First-principles data

We ran r²SCAN+rVV10 on a gain peak (mostly the symmetric C-H stretch of CH2 bonded to C and Zn) in the infrared difference spectrum (after less before, reacting groups only, field normal to the surface, 20 cm-1 line width) of the step O-SiMe3* + ZnEt2 → O-ZnEt* + SiMe3Et (earlier: SiMe3(NMe2) binds at O-H and loses NMe2 as HNMe2) on hydroxylated α-cristobalite SiO2(101) (single silanols, 4.9 OH/nm²) (cell area 1.6 nm²) (remark: such values missed their lab check in r2SCAN+rVV10; the product may have lower forms) and found that its band position (harmonic approximation) is 2984 cm⁻¹.